DFT results

| Formula | Space group | Case | Theory | Remark | Result |
|---|---|---|---|---|---|
| La4InAlTiTa4O20 | P-1 | (001) surface | r2SCAN | may be polar | specific surface energy 0.3 J/m2 |
| (112) HfZrIr2Sb2 surface | P-4m2 | - | r2SCAN | - | work function Φ 4.1 eV |
| In2V3Cl8 | C2/m | - | r2SCAN+rVV10 | - | net magnetization 0.0 μ_B/atom |
| (01-11) SnGe8 surface | P-3 | - | r2SCAN+rVV10 | - | specific surface energy 1.2 J/m2 |
| MgNi2As2 | I4/mmm | - | r2SCAN+rVV10 | - | cell volume per atom 15 Å3/atom |
| TiMoTe4 | Pmn21 | - | r2SCAN+D4 | - | formation energy from the elements -0.5 eV/atom |
| (001) Mn7Ge2Si surface | I4/mmm | slab: large | learned potential, on a structure that it relaxed and DFT didn't | - | carbon adsorption energy predicted by a machine-learning interatomic potential on a structure optimised by the potential rather than by DFT 3.19 eV; oxygen adsorption energy predicted by a machine-learning interatomic potential on a structure optimised by the potential rather than by DFT 0.23 eV; ΔE_C* − ΔE_O* (ML potential, geometry relaxed by the same potential and not by DFT) 2.95 eV |
| BiSbTe3 | P2/m | - | HSE06 | - | computed smallest direct band-gap energy E_g,dir 0.63 eV |
| PbTcO3 | Fd-3m | - | HSE06 | - | computed energy gap 0.0 eV |
| La17ScZn17GeSi18 | Pmm2 | element: Sc | r2SCAN, harmonic | - | r2SCAN-calculated lowest optical vibrational frequency at Γ (minus sign for imaginary modes) 62 cm-1; r2SCAN maximum zone-center phonon frequency without the nonanalytic correction 355 cm-1; r2SCAN frequency of the softest cell-doubling mode (imaginary shown as negative) 40 cm-1; max. imag. phonon freq. (r2SCAN, listed as negative, 0 if none) 0 cm-1; highest lattice vibrational frequency from the r2SCAN meta-GGA 356 cm-1; average phonon frequency (r2SCAN) 167 cm-1 |
| Ta3Ru | Immm | - | r2SCAN | - | mass density 15.94 g/cm3; energy relative to competing phases 29 meV/atom; atomisation energy per atom 7.83 eV/atom; total DOS at the Fermi energy 0.46 per eV per atom |
| CaMgMnO4 | Pmc21 | - | r2SCAN+U | - | bulk modulus B_0 166 GPa |
| Y9Rh4Pd23 | P4/mmm | B_i | r2SCAN | - | binding energy of a single interstitial B atom 2.80 eV; change in cell volume induced by one extra boron atom 7.2 Å³; difference in total cell magnetic moment (with minus without one interstitial B atom) 3.41 μ_B |
| BiAlO3 | R-3 | - | a calculation of effective masses (r2SCAN on HSE06's structure, without spin-orbit coupling) | - | splitting between the top two valence bands at the VBM 0.54 eV |
| Hg2Mo3I7Br | P-1 | - | r2SCAN+rVV10 | - | mass density 6.44 g/cm3; energy relative to competing phases 4 meV/atom; atomisation energy per atom 2.83 eV/atom |
| (001) ZrSn2 surface | Fddd | - | r2SCAN | - | specific surface energy 1.3 J/m2 |
| Y5TaWO12 | P-1 | - | r2SCAN | - | formation energy from the elements -3.5 eV/atom |
| Cs2TeS2 | Cmc21 | - | HSE06 | - | computed smallest direct band-gap energy E_g,dir 2.10 eV; computed fundamental gap including spin–orbit effects 2.06 eV |
| (10-12) Th2O2S surface | P-3m1 | - | r2SCAN | - | work function Φ 3.0 eV |
| BaSr2PdBO2N | P4/nmm | - | r2SCAN+rVV10 | - | mass density 5.84 g/cm3; energy relative to competing phases 66 meV/atom; atomisation energy per atom 5.38 eV/atom; total DOS at the Fermi energy 0.04 per eV per atom |
| K2PdTe2 | Immm | - | the study of doping limits (r2SCAN+rVV10, against HSE06's band edges) | - | p-type doping limit above the VBM -0.87 eV; CBM energy minus n-type Fermi-level pinning energy -0.58 eV |
| Ta4Mo3C8 | I4/mmm | - | r2SCAN | - | shear modulus 197 GPa; Young's modulus (Y) 486 GPa |
| Fe7AlB6 | P-1 | - | r2SCAN | - | cell volume per atom 9 Å3/atom |
| PbMn13SeS13 | R3 | - | HSE06 | - | mass density 4.55 g/cm3 |
| (001) Ti3Te2 surface | I4/mmm | - | r2SCAN+rVV10 | - | specific surface energy 0.2 J/m2 |
| TaV2Au2C2 | P63/mmc | - | r2SCAN | - | formation energy from the elements -0.4 eV/atom |
| SnGe | F-43m | - | r2SCAN | - | cell volume per atom 29 Å3/atom |
| WMoO6 | Pc | - | r2SCAN | - | mass density 5.83 g/cm3; energy relative to competing phases 8 meV/atom; atomisation energy per atom 6.01 eV/atom |
| Nb4PtZn2 | Cmmm | (021) surface | r2SCAN | - | work function Φ 4.0 eV |
| schafarzikite-type MgSb2O4 | - | - | HSE06 | - | computed energy gap 3.5 eV |
| W3FeB3 | Cmcm | - | r2SCAN | - | computed energy gap 0.0 eV |
| CoMnO4 | Pmc21 | - | r2SCAN+U+rVV10 | - | shear modulus 47 GPa; Young's modulus (Y) 117 GPa |